Within r2SCAN, Y9Ir7 [R-3] is found to have a density of 10.05 g/cm^3, a formation energy with respect to competing phases of 12 meV atom⁻¹, a crystal binding energy relative to isolated atoms of 6.28 eV atom⁻¹ and a density of states at the Fermi level of 0.48 per eV per atom.